According to PBE+D3(BJ), WTaSe2Te2 (space group P3m1) has a N(E) within ~0.2 eV of EF of 0.542 states/eV per atom. According to r2SCAN+rVV10, FePt2Ni2 (space group Imm2) has a N(E) within ~0.2 eV of EF of 0.739 states/eV per atom, a near-EF spin polarization of -59.39 % and a largest local magnetic moment (spin contribution) of 3.174 μ_B.